Computed values

Formula, Symmetry, Method, Result
Na3Np2TaN6, C2/m, DFT-r2SCAN, nearest neighbours (Ta–N) 2.13 Å; nearest neighbours (Np–N) 2.21 Å; nearest neighbours (Na–N) 2.56 Å
Y3AlSi2, Pnma, DFT-r2SCAN, nearest neighbours (Al–Si) 2.49 Å; nearest neighbours (Y–Si) 2.90 Å